Computed values

[HSE06+rVV10 on r2SCAN+rVV10 geometries] one Co atom on a substrate-free 1H-WS2 single layer with an isolated S vacancy in the upper atomic plane of S (remark: the same calculation in r2SCAN+rVV10 missed its lab check): maximum binding energy over all sites, relative to the free atom (positive = bound) = 3.13 eV, penetration transition-state energy vs. free atom = 1.74 eV, relative energy of the deepest site (zero: adatom on pristine sheet) = -2.00 eV, E_TS for penetration vs. adatom on the pristine sheet = 2.87 eV
[RPBE on r2SCAN+rVV10 geometries] one Na atom on free-standing monolayer 1H-WSe2 with two Se vacancies, one in each face and as close as they can be (remark: the same calculation in r2SCAN+rVV10 missed its lab check): maximum binding energy over all sites, relative to the free atom (positive = bound) = 1.41 eV, penetration transition-state energy vs. free atom = 3.88 eV, relative energy of the deepest site (zero: adatom on pristine sheet) = -1.24 eV, E_TS for penetration vs. adatom on the pristine sheet = 4.05 eV
[r2SCAN+rVV10] lone Cu atom on a substrate-free h-BN monolayer with a four-atom hole left by taking out one B and its three nearest neighbours (remark: this method missed its lab check): maximum binding energy over all sites, relative to the free atom (positive = bound) = 2.05 eV, adsorption energy at the most stable site relative to bulk Cu, negative if more stable than the bulk = 2.09 eV, relative energy of the deepest site (zero: adatom on pristine sheet) = -1.47 eV
[r2SCAN+rVV10] Au on free-standing graphene with an N_4 divacancy (N substituting rim carbons) (remark: this method missed its lab check): maximum binding energy over all sites, relative to the free atom (positive = bound) = 3.64 eV, adsorption energy at the most stable site relative to bulk Au, negative if more stable than the bulk = 0.17 eV, relative energy of the deepest site (zero: adatom on pristine sheet) = -3.14 eV
[r2SCAN+rVV10] one Ag atom on defect-free freestanding single-layer 1T-HfS2 (remark: this method missed its lab check): maximum binding energy over all sites, relative to the free atom (positive = bound) = 1.46 eV, adsorption energy at the most stable site relative to bulk Ag, negative if more stable than the bulk = 1.71 eV
[RPBE on r2SCAN+rVV10 geometries] one W atom on free-standing pristine monolayer 1T-HfS2 (remark: the same calculation in r2SCAN+rVV10 missed its lab check; may not be converged): maximum binding energy over all sites, relative to the free atom (positive = bound) = 4.07 eV, penetration transition-state energy vs. free atom = -1.81 eV
[rev-vdW-DF2 on r2SCAN+rVV10 geometries] one Pt atom on free-standing monolayer h-BN with a six-atom hole (one ring) whose 6 rim atoms each carry one H (remark: the same calculation in r2SCAN+rVV10 missed its lab check; a lower state that displaces an atom of the sheet isn't counted): maximum binding energy over all sites, relative to the free atom (positive = bound) = 1.98 eV, relative energy of the deepest site (zero: adatom on pristine sheet) = -0.20 eV
[rev-vdW-DF2 on r2SCAN+rVV10 geometries] one Bi atom on a perfect InSe monolayer without a substrate (remark: the same calculation in r2SCAN+rVV10 missed its lab check): maximum binding energy over all sites, relative to the free atom (positive = bound) = 0.36 eV, penetration transition-state energy vs. free atom = 0.95 eV
[HSE06+rVV10 on r2SCAN+rVV10 geometries] single Hf atom on freestanding 1H-MoS2 monolayer with an S divacancy formed by removing the top and bottom S atoms of one column (remark: the same calculation in r2SCAN+rVV10 missed its lab check): maximum binding energy over all sites, relative to the free atom (positive = bound) = 6.78 eV, penetration transition-state energy vs. free atom = -3.20 eV, relative energy of the deepest site (zero: adatom on pristine sheet) = -4.14 eV, E_TS for penetration vs. adatom on the pristine sheet = -0.57 eV
[rev-vdW-DF2 on r2SCAN+rVV10 geometries] lone Mo atom on free-standing defective graphene with a two-atom vacancy (remark: the same calculation in r2SCAN+rVV10 missed its lab check): maximum binding energy over all sites, relative to the free atom (positive = bound) = 6.83 eV, penetration transition-state energy vs. free atom = -5.10 eV, relative energy of the deepest site (zero: adatom on pristine sheet) = -6.48 eV, E_TS for penetration vs. adatom on the pristine sheet = -4.75 eV
[PBEsol on rescaled r2SCAN geometries] Al (space group Fm-3m), Mn-O pair (Mn on Al's site and interstitial O), 108-site supercell, 4.35 Å apart, sharing 1 host neighbour, O beside 4 Al (remark: not checked against measurements; takes r2SCAN's k-mesh correction, which is too large for this functional; may not be converged with the k-mesh): E_b (positive if bound) = 0.052 eV
[rev-vdW-DF2 on r2SCAN+rVV10 geometries] one Ga atom on free-standing monolayer h-BN with a four-atom hole (one N and its three neighbours) (remark: the same calculation in r2SCAN+rVV10 missed its lab check): maximum binding energy over all sites, relative to the free atom (positive = bound) = 5.26 eV, relative energy of the deepest site (zero: adatom on pristine sheet) = -4.95 eV
[r²SCAN] cubic Cu (space group Fm-3m), substitutional-interstitial Si-N pair (Si on the Cu site), separated by 4.04 Å, 1 host atom adjacent to both, 6 Cu around N, 108-site supercell (remark: not checked against measurements; may not be converged with the k-mesh): E_b (positive if bound) = 0.006 eV
[rev-vdW-DF2 on r2SCAN+rVV10 geometries] one Cr atom on free-standing monolayer 1H-WS2 with a vacancy of one W and three of its S neighbours (cut from the upper face) (remark: the same calculation in r2SCAN+rVV10 missed its lab check): maximum binding energy over all sites, relative to the free atom (positive = bound) = 5.09 eV, penetration transition-state energy vs. free atom = -4.85 eV, relative energy of the deepest site (zero: adatom on pristine sheet) = -4.01 eV, E_TS for penetration vs. adatom on the pristine sheet = -3.77 eV
[RPBE on r2SCAN+rVV10 geometries] single Ti atom on freestanding 1H-MoSe2 monolayer with an Se divacancy formed by removing the top and bottom Se atoms of one column (remark: the same calculation in r2SCAN+rVV10 missed its lab check): maximum binding energy over all sites, relative to the free atom (positive = bound) = 4.37 eV, penetration transition-state energy vs. free atom = -2.10 eV, relative energy of the deepest site (zero: adatom on pristine sheet) = -2.78 eV, E_TS for penetration vs. adatom on the pristine sheet = -0.51 eV
[RPBE on r2SCAN+rVV10 geometries] Ir/h-BN free-standing monolayer with a pentagon-heptagon grain boundary, tilt angle 21.8°, homoelemental B-B bonds (one Ir atom) (remark: the same calculation in r2SCAN+rVV10 missed its lab check): maximum binding energy over all sites, relative to the free atom (positive = bound) = 2.92 eV, penetration transition-state energy vs. free atom = -0.26 eV, relative energy of the deepest site (zero: adatom on pristine sheet) = -2.69 eV, E_TS for penetration vs. adatom on the pristine sheet = -0.03 eV